Formula; Symmetry; System; Method; V/N [Å³/atom]
Zn2CaCs2S4; C2/m; uniaxially strained by -1% along [010]; SevenNet-l3i5 (machine-learned potential); 27.6